Computed values

We ran DFT (PBEsol) on rhombohedral V2PdC (R3m) (remark: without LO-TO splitting) and found that its highest zone-center phonon frequency is 739 cm⁻¹.

We ran r2SCAN meta-GGA on orthorhombic silver orthothiophosphate (Ag3PS4) (Pmn2_1) (under biaxial strain of -0.5% in the (100) plane) (remark: without LO-TO splitting) and found that its highest zone-center phonon frequency is 534 cm⁻¹.